Relaxed structures from a DFT study of the aqueous cleavage of the Si-N bond of SiF3-NHSi(NH2)3 (a cluster model of silicon nitride) by HF with H3O⁺; 3 further explicit waters, its parts already together

They can include metastable forms and fragments. Learned potentials proposed many of the starting structures.

The reactants' complex (4 F, 17 H, 4 N, 4 O and 2 Si atoms, charge +1, singlet), relaxed in B3LYP-D4 in a continuum of water:
31
pbc="F F F"
N -0.073 -1.06 1.491
Si 1.042 -1.56 0.121
N 0.439 -3.072 -0.307
N 2.649 -1.567 0.61
N 0.807 -0.326 -1.06
Si 0.025 -0.432 -2.527
F 0.258 0.872 -3.405
F 0.489 -1.667 -3.417
F -1.561 -0.612 -2.43
F -1.151 2.932 -1.221
O 1.405 2.436 -0.378
O -2.678 -0.697 0.316
O -2.018 1.924 0.769
O 0.393 1.687 2.034
H -1.067 -1.039 1.181
H -0.016 -1.685 2.304
H 0.969 -3.731 -0.871
H -0.537 -3.343 -0.206
H 3.285 -0.799 0.409
H 3.011 -2.201 1.319
H 1.147 0.624 -0.822
H -1.555 2.481 -0.372
H 0.145 -0.095 1.825
H 2.128 3.024 -0.644
H 0.59 2.792 -0.792
H -3.521 -1.045 0.645
H -2.666 -0.89 -0.636
H -1.222 1.849 1.353
H -2.312 0.995 0.599
H 0.681 2.152 2.834
H 0.917 2.055 1.282

The products' complex (4 F, 17 H, 4 N, 4 O and 2 Si atoms, charge +1, singlet), relaxed in B3LYP-D4 in a continuum of water:
31
pbc="F F F"
N -1.053 -0.906 0.441
Si -0.138 -0.192 1.838
N 1.129 -1.103 2.426
N -1.3 0.202 2.965
N 0.645 1.206 0.978
Si 2.464 -1.552 -1.411
F 2.434 0.044 -0.81
F 2.503 -3.127 -1.998
F 3.587 -1.1 -2.5
F 2.998 -2.062 0.046
O -3.132 0.793 -0.265
O -0.133 0.958 -2.88
O -1.055 2.452 -0.839
O 0.822 -1.413 -1.709
H -1.437 -1.831 0.679
H -1.878 -0.307 0.151
H 0.982 -1.84 3.114
H 2.02 -1.201 1.941
H -1.067 0.45 3.925
H -2.259 0.439 2.72
H 1.403 0.889 0.338
H -0.017 1.765 0.376
H -3.656 1.064 0.505
H 1.076 1.864 1.642
H 0.175 0.113 -2.483
H -0.819 0.702 -3.516
H -0.727 1.979 -1.652
H -1.009 3.4 -1.033
H -2.534 1.554 -0.458
H 0.427 -2.191 -2.134
H -0.451 -1.049 -0.399

An intermediate (4 F, 17 H, 4 N, 4 O and 2 Si atoms, charge +1, singlet), relaxed in B3LYP-D4 in a continuum of water:
31
pbc="F F F"
N 1.284 0.087 1.366
Si 0.302 -1.205 0.52
N -1.334 -0.711 1.122
N 0.592 -2.741 1.103
N 0.557 -0.891 -1.113
Si -0.527 -1.168 -2.435
F -1.731 -0.105 -2.768
F 0.502 -0.316 -3.497
F -1.572 -2.012 -1.388
F -0.461 -2.463 -3.422
O -1.999 1.597 -0.265
O 0.631 2.403 -0.106
O 1.519 2.137 -2.67
O -0.319 -0.114 3.749
H 1.014 0.159 2.366
H 2.295 -0.097 1.334
H -1.668 0.178 0.65
H -2.044 -1.43 0.94
H 0.314 -3.056 2.03
H 1.25 -3.374 0.653
H 1.39 -0.345 -1.333
H 0.979 2.346 -1.035
H 1.149 1.318 -3.057
H -2.121 1.295 -1.18
H -1.101 2.008 -0.25
H -0.185 -0.803 4.419
H 0.855 3.292 0.208
H 1.217 2.85 -3.253
H -0.604 0.669 4.247
H 1.126 1.026 0.918
H -1.309 -0.534 2.147

An intermediate (4 F, 17 H, 4 N, 4 O and 2 Si atoms, charge +1, singlet), relaxed in B3LYP-D4 in a continuum of water:
31
pbc="F F F"
N 1.852 0.055 -0.187
Si 0.937 1.569 0.28
N 1.439 2.293 1.699
N 1.153 2.549 -1.067
N -0.708 0.935 0.572
Si -1.154 -0.328 2.033
F -0.755 0.87 3.133
F -1.558 -1.436 3.216
F -2.738 0.196 1.88
F 0.434 -0.899 1.961
O 0.636 -1.299 -2.3
O -1.686 0.092 -2.098
O 0.111 -3.155 -0.377
O -1.548 -1.564 0.699
H 2.85 0.246 -0.344
H 1.485 -0.412 -1.057
H 2.268 2.879 1.758
H 1.061 2.023 2.604
H 0.905 3.536 -1.052
H 1.203 2.182 -2.015
H -1.086 0.553 -0.316
H 0.908 -3.319 0.151
H 0.98 -1.423 -3.197
H -1.312 1.747 0.754
H -0.225 -0.819 -2.384
H -2.494 -0.445 -2.113
H -2.428 -1.971 0.715
H 0.404 -2.592 -1.137
H -1.856 0.822 -2.715
H -0.857 -2.24 0.339
H 1.78 -0.645 0.565

An intermediate (4 F, 17 H, 4 N, 4 O and 2 Si atoms, charge +1, singlet), relaxed in B3LYP-D4 in a continuum of water:
31
pbc="F F F"
N -1.53 -1.167 1.952
Si -1.026 0.165 1.072
N -2.101 1.446 1.114
N 0.619 0.555 1.768
N -0.587 -0.138 -0.643
Si -1.908 -0.014 -2.038
F -2.865 -0.959 -1.124
F -3.062 0.083 -3.221
F -1.858 1.601 -1.876
F -0.835 -0.699 -3.044
O 2.515 -1.082 0.394
O 0.611 -2.788 -0.624
O 1.522 2.946 0.58
O 2.016 1.032 -1.309
H -2.475 -1.536 1.875
H -0.881 -1.849 2.338
H -2.127 2.177 0.408
H -2.592 1.705 1.967
H 0.619 0.564 2.795
H 0.939 1.505 1.448
H -0.215 -1.11 -0.68
H 0.787 3.518 0.308
H 1.965 -1.824 0.049
H 0.203 -3.456 -0.05
H 3.341 -1.477 0.713
H 0.753 -3.234 -1.474
H 1.366 -0.108 1.456
H 0.228 0.437 -0.938
H 1.752 2.422 -0.222
H 2.396 0.274 -0.807
H 2.429 1.015 -2.185

An intermediate (4 F, 17 H, 4 N, 4 O and 2 Si atoms, charge +1, singlet), relaxed in B3LYP-D4 in a continuum of water:
31
pbc="F F F"
N 0.849 1.094 -1.109
Si 2.177 0.22 -0.189
N 3.635 1.053 -0.247
N 2.329 -1.303 -0.868
N 1.538 0.36 1.472
Si -0.3 -0.337 1.889
F -0.223 0.537 3.329
F 0.468 -1.659 2.601
F -0.282 -1.11 0.381
F -1.832 -0.97 2.271
O -2.668 0.609 -0.751
O -3.874 -1.276 0.515
O -1.112 -0.351 -2.659
O -0.979 1.073 1.049
H 0.296 0.483 -1.745
H 1.219 1.865 -1.678
H 3.856 1.826 0.377
H 4.243 1.029 -1.063
H 3.218 -1.798 -0.847
H 1.534 -1.925 -0.985
H 2.174 -0.12 2.119
H -1.083 -1.322 -2.684
H -3.222 -0.158 -0.361
H 1.554 1.342 1.778
H -1.976 0.844 0.009
H -3.182 -1.314 1.213
H -3.856 -2.145 0.085
H -1.296 -0.074 -3.571
H -2.134 0.235 -1.518
H -1.225 1.804 1.635
H 0.152 1.487 -0.446

An intermediate (4 F, 17 H, 4 N, 4 O and 2 Si atoms, charge +1, singlet), relaxed in B3LYP-D4 in a continuum of water:
31
pbc="F F F"
N -0.556 -1.483 0.975
Si -0.562 -0.637 -0.607
N 1.069 0.131 -0.702
N -0.89 -1.73 -1.819
N -1.668 0.694 -0.475
Si -1.562 1.909 1.349
F -3.153 2.297 0.974
F 0.043 1.37 1.489
F -1.468 2.925 2.66
F -1.018 3.105 0.264
O 2.039 -2.025 1.748
O -2.029 0.479 2.198
O 3.055 -1.873 -0.87
O 0.79 2.669 -1.849
H -1.092 -0.875 1.659
H -1.036 -2.392 0.937
H 1.068 0.957 -1.353
H 1.826 -0.539 -0.968
H -0.46 -2.654 -1.864
H -1.286 -1.446 -2.714
H -1.574 1.362 -1.249
H 3.982 -1.626 -1.017
H 0.172 2.975 -1.154
H -2.645 0.381 -0.499
H 2.517 -2.016 0.888
H -2.985 0.347 2.258
H 1.324 0.537 0.211
H 2.912 -2.66 -1.421
H 2.455 -1.324 2.275
H 0.316 2.806 -2.684
H 0.417 -1.663 1.36
